{"formula": "amorphous InGaZnO4 (a-InGaZnO4)", "case": "In atom (bonded to 5 O; 2.68 Å from the defect) at interstitial H (charge -1; as a hydroxyl; nearest metals Zn at 2.4 Å, Ga at 2.4 Å, Zn at 2.5 Å, In at 2.7 Å and In at 2.8 Å)", "xc": "HSE06 on r2SCAN geometries", "remark": "such values missed their lab check, which had only other elements; a learned potential made the glass; metals trap two of the electrons, and in HSE06 such forms are almost never as stable as charge +1", "C_Q(¹¹⁵In) [MHz]": -349}